Calculations on TiNbN2 (P4/mmm, No. 123) (+0.8% biaxial strain in the (001) plane) with PET-MAD-S 1.6 (machine-learned potential) yield a V/N of 10.3 Å^3/atom.